Calculated properties

AgSbTe₃ (space group C2); r2SCAN+rVV10; mass density 6.75 g/cm^3; energy relative to competing phases 25 meV per atom; E_coh 2.76 eV/atom
CuIrO2 (space group P-1); r2SCAN meta-GGA; mass density 10.73 g/cm^3; energy relative to competing phases 123 meV per atom; E_coh 4.79 eV/atom; density of states at the Fermi level 0.44 per eV per atom
SmBe₂ScS₅ (space group Pnma); r2SCAN+rVV10; mass density 3.78 g/cm^3; energy relative to competing phases 72 meV per atom
PtO(NO₃)₂ (space group I4̄); r2SCAN+rVV10; mass density 3.88 g/cm^3; energy relative to competing phases 93 meV per atom; E_coh 3.82 eV/atom
Ni₃FeGaTcO₈ (space group R3m); r2SCAN+U; mass density 5.96 g/cm^3
Sr₃GeO₄ (space group Pa3̄); r2SCAN meta-GGA; mass density 5.06 g/cm^3; E_coh 5.22 eV/atom
Bi₆IrO₁₂ (space group P1̄); r2SCAN meta-GGA; mass density 9.65 g/cm^3; energy relative to competing phases 22 meV per atom; E_coh 4.06 eV/atom
Sr₂Mn₂NCl₅ (space group P4̄2₁m); r2SCAN+U+rVV10; mass density 3.30 g/cm^3; energy relative to competing phases 69 meV per atom
NiAs-type vanadium monotelluride; r2SCAN+rVV10; mass density 6.53 g/cm^3; energy relative to competing phases -76 meV per atom; E_coh 4.33 eV/atom
Ba₃Cu₂Ga (space group P3m1); r2SCAN meta-GGA; mass density 4.58 g/cm^3; energy relative to competing phases 43 meV per atom; E_coh 2.94 eV/atom; density of states at the Fermi level 0.79 per eV per atom
CuZnCoFeS₄ (space group Pc); r2SCAN+rVV10; mass density 4.24 g/cm^3; energy relative to competing phases 35 meV per atom; E_coh 4.10 eV/atom
Sr₂Mg₃O₅ (space group C2/m); r2SCAN meta-GGA; mass density 4.39 g/cm^3; energy relative to competing phases 88 meV per atom; E_coh 5.18 eV/atom